DFT results

* CaPt2AuB [I4mm]: r2SCAN meta-GGA phonon-limited resistivity at 300 K along the most conductive direction (r2SCAN) 25.79 uOhm cm
* tetragonal LaYB4C4 [P4/mbm, no. 127]: r2SCAN, for the best-conducting or the mean polarisation Epl of the lowest plasmon mode (best-conducting or average polarization) 1.59 eV